First-principles data

Compound & Space group & System & Theory & Remark & Result \\
\hline
monoclinic HfO$_{2}$, space group P21/c, doped with barium (3.12% of cation sites) and containing 1.56% compensating oxygen vacancies & - & film constrained in plane to the (111) net of the polar phase, biaxially strained by 0%, own lowest-energy orientation, alloy modeled by one Hf$_{31}$BaO$_{63}$ SQS & r2SCAN+rVV10 & the monoclinic phase is strongly distorted & crystal density 9.834 g/cm^3; effective polar optical phonon frequency 275 cm⁻¹ \\
Al$_{2}$Cu & #140 & copper atoms randomly occupying aluminum lattice sites, concentration 18% on the aluminum sublattice, 11.9 per 100 sites overall & DFT-PBEsol & the lattice partly rebuilt itself on relaxing; a cell changed shape, which a film might not allow & crystal density 5.19 g/cm^3; volume dilatation referred to a perfect lattice of as many sites (uncertain by no less than 0.5 percentage points) -3.9 % \\
monoclinic ZrO$_{2}$, space group P21/c, doped with magnesium (6.25% of cation sites) and containing 3.12% compensating oxygen vacancies & - & film constrained in plane to the (001) net of the polar phase, biaxially strained by -2%, own lowest-energy orientation, alloy modeled by one Zr$_{30}$Mg$_{2}$O$_{62}$ SQS & r2SCAN+rVV10 & - & crystal density 5.766 g/cm^3; effective polar optical phonon frequency 363 cm⁻¹ \\
t-phase HfO$_{2}$ (P42/nmc) with 3.12% Sr (cation-site basis) and 1.56% compensating O vacancies (O-site basis) & - & film constrained in plane to the (001) net of the polar phase, biaxially strained by -2%, own lowest-energy orientation, alloy modeled by one Hf$_{31}$SrO$_{63}$ SQS & r2SCAN+rVV10 & the tetragonal cell is distorted, and is tetragonal only on average & crystal density 10.570 g/cm^3; effective polar optical phonon frequency 247 cm⁻¹ \\
polar orthorhombic ZrO$_{2}$ with Ti substituting for 6.25% of the cations & - & (111) film, biaxial strain ε = +2%, one quasi-random cation arrangement in a Zr$_{30}$Ti$_{2}$O$_{64}$ cell & r2SCAN+rVV10 & - & crystal density 5.815 g/cm^3; effective polar optical phonon frequency 276 cm⁻¹ \\
wz-ZnO:Li,Al with 25% Li and 25% Al as percentages of all cation sites & - & zero stress, one Zn$_{24}$Li$_{12}$Al$_{12}$O$_{48}$ special quasirandom structure (SQS) & r2SCAN+rVV10 & - & crystal density 4.372 g/cm^3; effective frequency of polar phonons polarized perpendicular to c 412 cm⁻¹; effective polar phonon frequency (∥ c) 410 cm⁻¹ \\
w-Al$_{0.75}$Sc$_{0.25}$N with 8.33% As on the anion sublattice & - & zero stress, one Al$_{36}$Sc$_{12}$N$_{44}$As$_{4}$ special quasirandom structure (SQS) & r2SCAN+rVV10 & - & crystal density 3.525 g/cm^3; effective frequency of polar phonons polarized perpendicular to c 572 cm⁻¹; effective polar phonon frequency (∥ c) 457 cm⁻¹ \\
HfO$_{2}$ (T phase, P42/nmc symmetry) & - & pinned to the (101) surface mesh of the polar phase at +2% biaxial strain, own lowest-energy film orientation & r2SCAN+rVV10 & the tetragonal cell is distorted, and is tetragonal only on average & crystal density 10.473 g/cm^3; effective polar optical phonon frequency 226 cm⁻¹ \\